B segregant at the Ta-terminated Cu(111)/WC-type TaN(0001) coincidence interface, 0.66 nm² of interface per solute atom, surface cell ratio 4:3, relative rotation 30°, residual TaN strain -0.6% / -0.6% / DFT-PBEsol (remark: the same calculation in r2SCAN missed its lab check; an idealized interface, with no sites tried inside the TaN; the conductor would break within itself first) / ΔW_sep per solute atom (Rice-Wang), solute on the Cu fracture surface, negative for embrittlement: 1.05 eV
magnesium at the coincidence interface joining Ru(0001) to β-Si₃N₄(0001), 1.58 nm² of interface per solute atom, surface cell ratio 25:3, relative rotation 30°, residual Si₃N₄ strain 2.6% / 2.6% / DFT-r2SCAN (remark: this method missed its lab check; an idealized interface, with no sites tried inside the Si3N4; the fracture surfaces are metastable; includes a transfer of charge that parted faces wouldn't have) / ΔW_sep per solute atom (Rice-Wang), solute on the Si₃N₄ fracture surface, negative for embrittlement: -0.56 eV / areal change in work of separation caused by the solute (negative if embrittling), solute on the Si₃N₄ fracture surface: -0.06 J/m²
interstitial F at the coincidence interface of B20 CoSi(001) with Ti(0001), A = 1.15 nm² per solute, coincidence lattice of 6:15 surface meshes, azimuthal rotation 0°, Ti strained by 3.4% and -0.5% / RPBE (remark: the same calculation in r2SCAN missed its lab check; an idealized interface, with no sites tried inside the Ti; the partner has distorted; a lower, rearranged form isn't counted; the interface was relaxed in a higher electronic state; the conductor would break within itself first) / ΔW_sep per solute atom (Rice-Wang), solute on the CoSi fracture surface, negative for embrittlement: -0.53 eV
interfacial Ti replacing Al in the CSL-matched interface of NiAl(110) with a two-layer graphene stack, solute coverage of one atom per 1.04 nm², surface unit cells matched 9:20, relative rotation 30°, 0.8% and -1.2% strain on graphene / RPBE+D4 (remark: the same calculation in r2SCAN missed its lab check; an idealized interface, with no sites tried inside the graphene) / ΔW_sep per solute atom (Rice-Wang), solute on the NiAl fracture surface, negative for embrittlement: 0.02 eV
Sn segregated at the Σ5 (210)[001] symmetric tilt grain boundary in bcc W, 1 solute atom per 0.90 nm² / DFT-r2SCAN (remark: only its sign was checked against measurements) / free-surface minus interface segregation energy per solute atom (Rice-Wang, negative = embrittling), with the solute at its as-cleaved surface site: -1.72 eV / change in work of separation per area, solute retained at the site exposed by cleavage: -0.31 J/m²